DFT results

| Crystal | Space group | Method | Remark | Energy of mixing from Cr3Pt5 and Cr3Au5 in the Cmmm structure [meV/atom] |
|---|---|---|---|---|
| orthorhombic Cr3Pt3Au2 | Cmmm | HSE | not the ground state; doubtful: the cell and its end members may not have kept one structure | 26.01 |